Calculated properties

[r2SCAN+rVV10] isolated Sn adatom at the B-type step (triangular microfacet) on Ru(0001) (remark: the slab's magnetism may be an artefact): relative energy of the lower-edge step site (terrace = 0) = -0.716 eV